Calculated properties

NiCuSb2 [P-3m1], (10-10) surface, 14.0 Å film
functional: PET-OMat-S (machine-learned potential)
surface energy per unit area: 0.8 J/m2

rock salt magnesium oxide, (001) facet, 12.5 Å film
functional: LDA
surface energy per unit area: 1.2 J/m2
experimental value: surface energy = 1.15 J/m² ((001) face, extrapolated to 0 K)

Hf4PtCd [C2/m], (100) facet, 11.3 Å film
functional: PET-OMat-S (machine-learned potential)
surface energy per unit area: 2.1 J/m2

BiSbSTe2 [Pm], (010) facet, 10.5 Å film
functional: LDA
surface energy per unit area: 0.5 J/m2

wurtzite GaN [P63mc], (10-10) surface, 5.5 Å film
functional: PBEsol
surface energy per unit area: 1.6 J/m2

bcc Fe [Im-3m], (111) surface, 4.0 Å film
functional: EAM (force field)
surface energy per unit area: 2.7 J/m2
experimental value: Fe (α (bcc), Im-3m): mean surface energy = 2.2 J/m²

PtSeTe [P3m1], (11-20) facet, 9.8 Å film
functional: PET-MAD-S 1.6 (machine-learned potential)
surface energy per unit area: 1.0 J/m2

α-molybdenum digermanide, (001) facet, 12.8 Å film
functional: PW91
remark: doubtful: it includes the strain energy of another functional's geometry
surface energy per unit area: 2.2 J/m2

θ-CuGa2, (001) facet, 5.8 Å film
functional: LDA
remark: doubtful: it includes the strain energy of another functional's geometry
surface energy per unit area: 1.2 J/m2

NaI [Fm-3m], (001) surface, 12.8 Å film
functional: PBE
surface energy per unit area: 0.1 J/m2

V2MnFe [P4/mmm], (110) facet, 4.0 Å film
functional: r²SCAN
remark: doubtful
surface energy per unit area: 3.3 J/m2

CrSi (chromium monosilicide) [P2_13], (001) facet, 4.5 Å film
functional: PBEsol
remark: doubtful
surface energy per unit area: 2.1 J/m2

NbW [P2_1/m], (001) facet, 15.9 Å film
functional: PET-MAD-S 1.6 (machine-learned potential)
surface energy per unit area: 2.9 J/m2

Zr2NC [R-3m], (11-20) facet, 9.8 Å film
functional: MACE-MPA-0 (machine-learned potential)
surface energy per unit area: 2.8 J/m2

Ru2Ir [C2/m], (001) facet, 12.5 Å film
functional: PBE
surface energy per unit area: 3.1 J/m2

K6Cl5Br [P2/m], (110) facet, 3.9 Å film
functional: PBE
surface energy per unit area: 0.3 J/m2